Q: What does DFT (r2SCAN) give for V₂Mo₂C₃ in C2/m, no. 12?
A: The principal EFG component V_zz at the V site is -0.71 ×10²¹ V/m², the electric field gradient asymmetry η at the vanadium nucleus is 0.77, the magnitude of C_Q(V) is 0.886 MHz, the highest nuclear quadrupole resonance frequency of vanadium is 0.178 MHz, the principal EFG component V_zz at the Mo site is -3.85 ×10²¹ V/m² and the electric field gradient asymmetry η at the molybdenum nucleus is 0.27.

Q: What does r²SCAN+rVV10 give for KAgZrTeSe₂ in P2₁/m, no. 11?
A: The principal EFG component V_zz at the Zr site is -3.84 ×10²¹ V/m², the electric field gradient asymmetry η at the zirconium nucleus is 0.85, the magnitude of C_Q(Zr) is 16.3 MHz, the highest nuclear quadrupole resonance frequency of zirconium is 4.43 MHz, the principal EFG component V_zz at the Te site is 22.4 ×10²¹ V/m² and the electric field gradient asymmetry η at the tellurium nucleus is 0.36.

Q: What does r²SCAN+rVV10 give for Na₂BaCeSe₄ in P2/m, no. 10?
A: The principal EFG component V_zz at the Ba site is -6.87 ×10²¹ V/m², the electric field gradient asymmetry η at the barium nucleus is 0.93, the magnitude of C_Q(Ba) is 39.2 MHz and the highest nuclear quadrupole resonance frequency of barium is 22.2 MHz.

Task: estimate the DFT (r2SCAN) result for Ba₃Sb₂O₇ in I4/mmm, no. 139.
Answer: principal EFG component V_zz at the Sb site -7.10 ×10²¹ V/m², electric field gradient asymmetry η at the antimony nucleus 0.00, magnitude of C_Q(Sb) 93.3 MHz and highest nuclear quadrupole resonance frequency of antimony 28.0 MHz

Q: What does r²SCAN+rVV10 give for Ag₅Br₄Cl₂ in C2/m, no. 12?
A: The principal EFG component V_zz at the Cl site is -5.09 ×10²¹ V/m², the electric field gradient asymmetry η at the chlorine nucleus is 0.90, the magnitude of C_Q(Cl) is 10.1 MHz and the highest nuclear quadrupole resonance frequency of chlorine is 5.67 MHz.

Q: What does DFT (r2SCAN) give for Mg₅InGa₆ in Immm, no. 71?
A: The principal EFG component V_zz at the In site is 4.58 ×10²¹ V/m², the electric field gradient asymmetry η at the indium nucleus is 0.85, the magnitude of C_Q(In) is 85.5 MHz and the highest nuclear quadrupole resonance frequency of indium is 13.4 MHz.

Task: estimate the r²SCAN+rVV10 result for Na3Cr2PaTe6 in C2/m.
Answer: principal EFG component V_zz at the Cr site -0.43 ×10²¹ V/m², electric field gradient asymmetry η at the chromium nucleus 0.42, magnitude of C_Q(Cr) 1.57 MHz and highest nuclear quadrupole resonance frequency of chromium 0.806 MHz

Q: What does DFT (r2SCAN) give for SrCe₂Se₂F₄ in I4/mmm, no. 139?
A: The principal EFG component V_zz at the F site is -2.24 ×10²¹ V/m² and the electric field gradient asymmetry η at the fluorine nucleus is 0.68.

Q: What does DFT (r2SCAN) give for CaPd2SiAs in I4mm?
A: The principal EFG component V_zz at the As site is 7.82 ×10²¹ V/m², the electric field gradient asymmetry η at the arsenic nucleus is 0.00, the magnitude of C_Q(As) is 58.8 MHz and the highest nuclear quadrupole resonance frequency of arsenic is 29.4 MHz.

Q: What does DFT (r2SCAN) give for LuCrB₄ in Pbam, no. 55?
A: The principal EFG component V_zz at the Lu site is -6.93 ×10²¹ V/m², the electric field gradient asymmetry η at the lutetium nucleus is 0.59, the magnitude of C_Q(Lu) is 585 MHz, the highest nuclear quadrupole resonance frequency of lutetium is 121 MHz, the principal EFG component V_zz at the Cr site is 2.15 ×10²¹ V/m² and the electric field gradient asymmetry η at the chromium nucleus is 0.75.

Q: What does DFT (r2SCAN) give for Mg₂NiRh₂PdZn₂ in P4̄m2, no. 115?
A: The principal EFG component V_zz at the Mg site is -0.10 ×10²¹ V/m², the electric field gradient asymmetry η at the magnesium nucleus is 0.96, the magnitude of C_Q(Mg) is 0.493 MHz, the highest nuclear quadrupole resonance frequency of magnesium is 0.131 MHz, the principal EFG component V_zz at the Ni site is -0.29 ×10²¹ V/m² and the electric field gradient asymmetry η at the nickel nucleus is 0.00.

Q: What does DFT (r2SCAN) give for Al₂C in P6₃/mmc, no. 194?
A: The principal EFG component V_zz at the Al site is -2.47 ×10²¹ V/m², the electric field gradient asymmetry η at the aluminum nucleus is 0.00, the magnitude of C_Q(Al) is 8.77 MHz, the highest nuclear quadrupole resonance frequency of aluminum is 2.63 MHz, the principal EFG component V_zz at the C site is 0.66 ×10²¹ V/m² and the electric field gradient asymmetry η at the carbon nucleus is 0.00.

Q: What does DFT (r2SCAN) give for IrPd in Pmmn?
A: The principal EFG component V_zz at the Pd site is 1.61 ×10²¹ V/m², the electric field gradient asymmetry η at the palladium nucleus is 0.66, the magnitude of C_Q(Pd) is 25.7 MHz and the highest nuclear quadrupole resonance frequency of palladium is 7.18 MHz.

Task: estimate the r²SCAN+rVV10 result for Ba₂CeUSe₆ in P2₁/c, no. 14.
Answer: principal EFG component V_zz at the Ba site -4.46 ×10²¹ V/m², electric field gradient asymmetry η at the barium nucleus 0.17, magnitude of C_Q(Ba) 25.5 MHz and highest nuclear quadrupole resonance frequency of barium 12.8 MHz

Task: estimate the DFT (r2SCAN) result for ScTi₂ in P6̄2m, no. 189.
Answer: principal EFG component V_zz at the Sc site 1.04 ×10²¹ V/m², electric field gradient asymmetry η at the scandium nucleus 0.18, magnitude of C_Q(Sc) 5.53 MHz and highest nuclear quadrupole resonance frequency of scandium 1.18 MHz

Task: estimate the DFT (r2SCAN) result for CaAu₄In₂Al in R3̄m, no. 166.
Answer: principal EFG component V_zz at the Ca site 0.37 ×10²¹ V/m², electric field gradient asymmetry η at the calcium nucleus 0.00, magnitude of C_Q(Ca) 0.360 MHz, highest nuclear quadrupole resonance frequency of calcium 0.077 MHz, principal EFG component V_zz at the In site 9.08 ×10²¹ V/m² and electric field gradient asymmetry η at the indium nucleus 0.00